Computed values

At the r2SCAN molecular dynamics level, the recoil ejection of GeF from the surface of F/Ge(100) at a coverage of 12.5 nm⁻² (substrate initially bare with p(2×2) buckled dimers) (kick along the outward normal to the group GeF as a whole, which has 2 Ge-Ge and 2 Ge-F bonds to the surface and whose Ge lies 1.73 Å below the highest atom, 1.28 nm² cell at 0 K, one trajectory after a recoil of 5.754 eV) shows a force pulling the GeF back (at 147.75 fs) of 0.39 eV/Å and a force pulling the GeF back (at 177.17 fs) of 0.35 eV/Å.